First-principles data

compound, symmetry, case, functional, remark, total energy with respect to the P3m1-ordered phase [meV per atom]
ordered PbSe₀.₈Te₀.₂, "P-6m2, no. 187", -, HSE06, doubtful: it includes the strain energy of another functional's geometry, -0.523
AlN₂Ti, "Pmma, no. 51", -, r²SCAN-L, doubtful: it includes the strain energy of another functional's geometry, -40.67
Cd₂Pb₃SnTe₆, "P-3m1, no. 164", "P-3m1 configuration, 17% heteroatomic pairs", r²SCAN, -, 0.024
Mg2SeTe, Pmn21, Pm order with 50% unlike pairs, MACE-MPA-0 (machine-learned potential), doubtful: a label or description may not fit the structure that was computed, -7.999
HfZr3Pb2As2, P-3m1, P-3m1 order with 17% unlike pairs, HSEsol+SOC, doubtful: it includes the strain energy of another functional's geometry, 0.121
As₂Bi₂Hf₃Ti, "P-3m1, no. 164", "P-3m1 configuration, 50% heteroatomic pairs", vdW-DF3-opt1, doubtful: it includes the strain energy of another functional's geometry, 0.104
ordered GaSb₀.₅As₀.₅, "Cm, no. 8", "Cm configuration, 54% heteroatomic pairs", PBEsol, -, -5.721
RuCoNiAl3, P-3m1, P-3m1 order with 0% unlike pairs, LDA, doubtful: it includes the strain energy of another functional's geometry, 1.209
MoN₂Ta₃, "P-3m1, no. 164", "P-3m1 configuration, 12% heteroatomic pairs", GAM, doubtful: it includes the strain energy of another functional's geometry, 1.141
BaInSrZn₆, "P-3m1, no. 164", "P-3m1 configuration, 100% heteroatomic pairs", HSE06, doubtful: it includes the strain energy of another functional's geometry, 1.621
HfAlNbN3, P-3m1, P-3m1 order with 0% unlike pairs, HSE12s, doubtful: it includes the strain energy of another functional's geometry, -1.244
ordered Zr₀.₇₅Ti₀.₂₅Sb, "P-3m1, no. 164", -, HSE06, doubtful: it includes the strain energy of another functional's geometry, 3.269